DFT results

We ran DFT (r2SCAN) on substitutional S in cubic diamond (carbon) (M_tot = 0 μ_B at q = +2, M_tot = 1 μ_B at q = +1) (remark: this method missed its lab check) and found that its ε(2+/+) − Ev is 1.88 eV and its Ec − ε(2+/+) is 2.47 eV.

We ran hybrid DFT (HSE06) on Rh substituting for Ga in luzonite Ga3AlAs4 (chemically ordered alloy) (remark: less sure for a partly filled d or f shell; a charge may not be stable) and found that its ε(2+/+) − Ev is 0.03 eV, its Ec − ε(2+/+) is 1.64 eV, its ε(-/2-) − Ev is 1.65 eV and its Ec − ε(-/2-) is 0.02 eV.